{"formula": "amorphous SiO₂ surface with an OH density of 4.1 nm⁻²", "case": "reaction O-H* + MoOCl4 → O-MoCl4(OH)*, A = 1.45 nm², P = 10 Pa", "xc": "transition-state theory on optB88-vdW//r2SCAN+rVV10", "remark": "r2SCAN+rVV10 missed its lab check on sticking probabilities; one patch of a glass that a learned potential made; the slab has a lower form; with estimated vibrations", "log10 of the surface reaction rate constant relative to the adsorbed state, k in s⁻¹, T = 250 °C": 6.4}